DFT results

O vacancy near the interface, SiO2 on Si3N4, 2.6 Å into the amorphous SiO2 from interface 2, at a site bonded to 2 Si; HSE06 (remark: one site in one model; shallow levels aren't counted); most stable defect charge state with the Fermi energy at the amorphous Si3N4 valence-band edge 2 e; stable charge q with the Fermi energy at the amorphous Si3N4 conduction-band edge 0.00 e